With GAM, we obtain for a neutral Au-on-Na antisite in Na3AuIn2 in Fd-3m (24-atom cell) a density of states within about 0.4 eV of the Fermi level of 0.367 states/eV per atom. Calculations on a substitutional lead impurity at the tungsten site in cubic WAl<sub>12</sub> in Im-3 (on 1 of 4 sublattice sites) with r²SCAN yield a density of states within about 0.4 eV of the Fermi level of 0.292 states/eV per atom. Calculations on TiNbW2N4 in Pmm2 with LDA yield a density of states within about 0.4 eV of the Fermi level of 0.321 states/eV per atom. Calculations on a substitutional lead impurity at the gallium site in tetragonal Cu<sub>7</sub>GaSi<sub>2</sub> in I4/mmm (on 1 of 5 sublattice sites) with r²SCAN yield a density of states within about 0.4 eV of the Fermi level of 0.291 states/eV per atom. Calculations on a substitutional cadmium impurity at the magnesium site (site 7 of 7) in orthorhombic Mg<sub>14</sub>ZrAl in Amm2 (Cd doping level: 7.14%) with LDA yield a density of states within about 0.4 eV of the Fermi level of 0.470 states/eV per atom. With LDA, we obtain for a substitutional gold impurity at the platinum site in tetragonal PtAl<sub>5</sub> in I4/mcm (on 1 of 4 sublattice sites) (remark: doubtful) a density of states within about 0.4 eV of the Fermi level of 0.220 states/eV per atom. Calculations on Mg2Pd6B in Fm-3m with PBEsol yield a density of states within about 0.4 eV of the Fermi level of 0.488 states/eV per atom. Calculations on a neutral O interstitial in SrZn3Ga2 in P6/mmm (36-atom cell) with optPBE-vdW yield a density of states within about 0.4 eV of the Fermi level of 0.329 states/eV per atom. With r²SCAN, we obtain for cubic RhPd<sub>3</sub> in Pm-3m a density of states within about 0.4 eV of the Fermi level of 1.597 states/eV per atom. Calculations on a neutral vanadium monovacancy (13-fold site) in tetragonal V<sub>3</sub>Pd<sub>2</sub> in I4/mmm (25-atom simulation cell) with TM yield a density of states within about 0.4 eV of the Fermi level of 0.967 states/eV per atom. Calculations on La2AsSb in P4/mmm with r²SCAN yield a density of states within about 0.4 eV of the Fermi level of 0.112 states/eV per atom. Calculations on monoclinic LaY<sub>6</sub>LuSi<sub>8</sub> in Cm with PBEsol yield a density of states within about 0.4 eV of the Fermi level of 0.606 states/eV per atom, a shear modulus (Hill average) of 62.07 GPa, a Young's modulus (Hill average) of 151.3 GPa, a highest zone-centre vibration of the computed cell of 361.9 cm⁻¹, an energy of mixing from LaY3Si4 and Y3LuSi4 in the Cm structure of -2.145 meV/atom and a Poisson's ratio (Hill average) of 0.219.